Computed values

## WMoS3Te (space group Pm)
HSE06+D3 results
cell parameter a: 5.549 Å
unit-cell edge length b: 3.225 Å
c: 13.20 Å
theoretical density: 7.083 g/cm^3
average nearest-neighbour interatomic distance: 2.432 Å
β (conventional cell): 92.07 degrees